Computed values

formula; case; functional; remark; shortest distance from the molecule's C to an inhibitor's H [Å]; height of the precursor's Ru above the undisturbed layer's top heavy atom [Å]; net Bader charge of the adsorbed molecule [e]
amorphous TiO2 surface with an OH density of 4.1 nm⁻²; "tricarbonyl(trimethylenemethane)ruthenium adsorbed on a full inhibitor layer of 3-hexyne (bound by hexyne + H* → C6H11*; 2.7 per nm²), simulation cell cross-section 1.46 nm²"; r²SCAN+rVV10; one patch of a glass that a learned potential made; 2.69; 1.6; -0.01